Calculations on an In atom inserted into amorphous Ta3N5 (charge +3, mean over cells) with r2SCAN (remark: not checked against measurements; a learned potential made the glass; a lower path may be missing) yield a barrier to migrate 10 Å from its lowest site of 4.00 eV.